Computed values

Calculations on Sr6CrN5 in P63/mcm with r2SCAN meta-GGA yield a quadrupole coupling size (Cr) of 27.3 MHz and a highest NQR line (Cr) of 15.6 MHz. With r2SCAN+rVV10, we obtain for CsH2SI in Pmma, #51 a quadrupole coupling size (H) of 0.129 MHz, a highest NQR line (H) of 0.101 MHz, a field gradient Vzz (S) of -19.6 ×10²¹ V/m², a field gradient's asymmetry (S) of 0.68, a quadrupole coupling size (S) of 32.9 MHz and a highest NQR line (S) of 17.6 MHz. With r2SCAN + SOC, we obtain for Sc2CI2 in P-3m1 a r2SCAN gap with the coupling of 0.00 eV. With r2SCAN+rVV10, we obtain for Ca8AuAs5 in I-4, #82 a mean Bader basin volume (Ca) of 14.5 Å³, a mean Bader basin volume (Au) of 38.2 Å³ and a mean Bader basin volume (As) of 39.9 Å³. Calculations on AgPdSbSe3 in P212121 with r2SCAN + SOC yield a valence spin splitting of 29 meV and a conduction spin splitting of 10 meV. Calculations on Cs2KPtO2 in Pnnm, #58 with r2SCAN+rVV10 yield a mean Bader basin volume (Cs) of 33.4 Å³, a mean Bader basin volume (K) of 20.3 Å³, a mean Bader basin volume (Pt) of 32.2 Å³ and a mean Bader basin volume (O) of 15.7 Å³. With r2SCAN+rVV10, we obtain for C18H14N4O6Zn in P-1 an elastic constant (C24) of -3.3 GPa, an elastic constant (C25) of -4.1 GPa, an elastic constant (C26) of 8.6 GPa, an elastic constant (C34) of -16.4 GPa, an elastic constant (C35) of -5.9 GPa and an elastic constant (C36) of 6.6 GPa. Calculations on MgPd14Bi in P4/mmm with r2SCAN meta-GGA yield a nearest neighbours (Pd–Pd) of 2.76 Å, a nearest neighbours (Mg–Pd) of 2.79 Å and a nearest neighbours (Pd–Bi) of 2.81 Å.